GGA-PBEsol gives CrPt$_2$Ni (I$\bar{4}$m2) a formation energy of -0.17 eV/atom.
MACE-MPA-0 (machine-learned potential) predicts that NpH$_3$ (P$\bar{3}$m1) (+2.4% biaxial strain in the (0001) plane) (remark: doubtful) has a volume of 10.3 Å³/atom.
HSE06+D3(BJ) gives CH$_3$SiNO (Pnma) (at 4 GPa) a volume of 9.9 Å³/atom.
GGA-PBEsol gives BaCaSi4 (P6/mmm) a formation energy of -0.39 eV/atom.